Calculated properties

Crystal & Symmetry & Case & Method & Remark & Result \\
\hline
IrPTe & Pbca & (001)-oriented surface, 6.1 Å film & r2SCAN+SOC & doubtful: it includes the strain energy of another functional's geometry & E_surf 0.67 J m-2 \\
Na₂AcYS₄ & P2/m & neutral Ac vacancy, 32-atom cell, from the pure elements & r2SCAN & - & energy of formation 10.30 eV \\
Zr₃Te₂Se & R32 & - & r2SCAN & - & VRH shear modulus G 63.61 GPa; isotropic Young's modulus in the Voigt–Reuss–Hill (VRH) scheme 159.0 GPa; mixing energy relative to ZrTe and ZrSe in the P6̄m2 structure 44.32 meV atom⁻¹; ν_H 0.250; polycrystalline longitudinal sound velocity 5.100 km/s; transverse acoustic velocity v_T in polycrystalline form 2.945 km/s \\
TiV₂MoN₄ & P3m1 & neutral Ti-on-vanadium antisite defect (site 2 of 2), 32-atom cell & PBEsol & - & electronic density of states near the Fermi level (within about 0.4 eV) 0.430 states/eV per atom \\
ZnInPO & Pmc2₁ & - & r2SCAN & - & E_form -0.87 eV per atom \\
Nb₂W₄Mo₃ & P3̄m1 & - & r2SCAN & - & electronic density of states near the Fermi level (within about 0.4 eV) 0.444 states/eV per atom \\
Cd4ZnSeTe4 & Cm & neutral Te vacancy (site 3 of 4), 30-atom cell & PBEsol & - & average outward breathing displacement of the defect's nearest neighbours -0.416 Å; maximum displacement of a host atom from its unrelaxed position 0.743 Å \\
CaMgTaN₃ & P2₁/m & - & BEEF-vdW & doubtful: it includes the strain energy of another functional's geometry & E_form -1.11 eV per atom \\